m-HfO2, Si-Si pair (Si_Hf–Si_Hf)
functional: DFT-r2SCAN
remark: some electrons of Si_Hf–Si_Hf(-4) may be the host's own; Si_Hf–Si_Hf(-4) may not be converged; some electrons of Si_Hf(-2) may be the host's own
binding energy (positive if they attract) (Si_Hf(-2) + Si_Hf(-2) → Si_Hf–Si_Hf(-4)): -0.37 eV